{"formula": "hexagonal Ta4Co3", "sg": "P6/mmm", "case": "neutral B interstitial, 28-atom supercell", "xc": "r²SCAN", "largest shift of a host atom [Å]": 0.552}
{"formula": "1T'-TaTe2", "sg": "C2/m", "case": "I substituting for Te (site 2 of 3), 1 in 18", "xc": "HSE12", "remark": "doubtful: the cells may differ in a second way, such as a distortion that only some of them made, so their differences needn't come from the stated change", "density of states within about 0.4 eV of the Fermi level [states/eV per atom]": 0.234}
{"formula": "WPt12", "sg": "Im-3", "xc": "GGA-PBEsol", "energy of formation [eV/atom]": -0.06}
{"formula": "A15 Mo3Si", "sg": "Pm-3n", "case": "In substituting for Si, 12.5% In", "xc": "r²SCAN", "lattice constant a [Å]": 4.911, "mean distance from the doped site to its 12 nearest neighbours [Å]": 2.813, "change in volume per atom [%]": 1.628}
{"formula": "Sb2SeTe2", "case": "neutral Te antisite on the Se site in a sheet, 20-atom supercell", "xc": "rVV10", "remark": "doubtful", "ionization energy [eV]": 5.27}
{"formula": "cubic Mg6SiO8", "sg": "Fm-3m", "case": "Sb substituting for Mg, substituted fraction x = 1/12", "xc": "r2SCAN+D4", "remark": "doubtful: the moment doesn't fit the electron count, so bands are partly filled on this k-mesh", "theoretical widest gap near the Fermi level [eV]": 1.478, "theoretical gap between filled and empty levels [eV]": 0.000}
{"formula": "(101)-oriented tetragonal Ba3Mg2 surface", "sg": "P4/mmm", "case": "8.4 Å thick film", "xc": "HSE", "theoretical band gap [eV]": 0.00}
{"formula": "monoclinic Fr2Ag4Cu2Te3S", "sg": "Cm", "xc": "GGA-PBEsol", "volume [Å³/atom]": 34.8}
{"formula": "(11-20)-oriented hexagonal Mg5Zn surface", "sg": "P-6m2", "case": "6.3 Å thick film", "xc": "r²SCAN", "surface energy [J/m2]": 0.78}
{"formula": "orthorhombic zinc diarsenide", "sg": "Pna21", "xc": "r²SCAN", "density [g/cm³]": 5.109, "mean distance to the nearest neighbour [Å]": 2.420, "lattice constant a [Å]": 9.682, "lattice constant b [Å]": 5.393, "lattice constant c [Å]": 5.359, "mean distance from As to its 4 nearest neighbours [Å]": 2.448, "experiment": "ZnAs2 (orthorhombic): density 5.08 g/cm³"}
{"formula": "open-framework silicon (Si24)", "case": "Ag substitutional (site 1 of 3), x_Ag = 4.17%", "xc": "r²SCAN", "lattice constant a [Å]": 3.818, "lattice constant b [Å]": 10.67, "lattice constant c [Å]": 12.85, "mean distance from the doped site to its 4 nearest neighbours [Å]": 2.488, "change in volume per atom [%]": 0.726}
{"formula": "(100)-oriented orthorhombic MgZnSe2 surface", "sg": "Pmn21", "case": "6.1 Å thick film", "xc": "HSE", "theoretical smallest direct gap [eV]": 3.294}
{"formula": "orthorhombic HfP2S6", "sg": "Fdd2", "xc": "HSE", "theoretical widest gap near the Fermi level [eV]": 3.339, "theoretical gap between filled and empty levels [eV]": 3.339}
{"formula": "trigonal Co2PdNi", "sg": "P3m1", "case": "Cu substituting for Pd (next to 3 Co and 9 Pd), x_Cu = 12.5%", "xc": "GGA-PBEsol", "remark": "doubtful: the average over energy may be far from the value at the Fermi level itself, and can even change the other way", "density of states within about 0.4 eV of the Fermi level [states/eV per atom]": 1.087}
{"formula": "Y3Cu2In3", "sg": "P31m", "case": "neutral In-on-Cu antisite, 24-atom cell", "xc": "WC", "density of states within about 0.4 eV of the Fermi level [states/eV per atom]": 0.628}
{"formula": "tetragonal LaPtPdGa2", "sg": "P4/nmm", "xc": "GGA-PBEsol", "remark": "without LO-TO splitting", "top optical phonon [cm-1]": 221}
{"formula": "Bi2Te3-type indium(III) telluride", "sg": "R-3m", "case": "Cd substituting for In, substituted fraction x = 1/14", "xc": "r2SCAN+D3(BJ)", "density of states within about 0.4 eV of the Fermi level [states/eV per atom]": 0.325}
{"formula": "(10-11)-oriented rhombohedral V4Cr surface", "sg": "R-3m", "case": "13.8 Å thick film", "xc": "DFT-LDA", "work function [eV]": 3.96}
{"formula": "tetragonal RhAg2Zn5", "sg": "I4/mmm", "xc": "r²SCAN", "lattice constant a [Å]": 3.933, "lattice constant c [Å]": 15.01, "density [g/cm³]": 9.237, "mean distance to the nearest neighbour [Å]": 2.664, "shortest distance between two atoms [Å]": 2.644}
{"formula": "monoclinic Co2PdNiGe8", "sg": "C2", "xc": "PET-OMat-S (machine-learned potential)", "energy of formation [eV/atom]": -0.17}
{"formula": "monoclinic Pb3S2Br2", "sg": "C2/m", "xc": "HSE", "theoretical band gap [eV]": 2.10}
{"formula": "cubic Zr3InC", "sg": "Pm-3m", "xc": "GGA-PBEsol", "bulk modulus [GPa]": 144}
{"formula": "(110)-oriented tetragonal BaGeP2 surface", "sg": "I-42d", "case": "15.2 Å thick film", "xc": "GGA-PBEsol", "ionization energy [eV]": 3.85}
{"formula": "orthorhombic MgZn3Si2O8", "sg": "Imm2", "case": "Au substituting for Mg, substituted fraction x = 1/4", "xc": "r2SCAN+D3(BJ)", "net spin moment of the cell [μB]": 1, "largest spin moment on one atom [μB]": 0.311}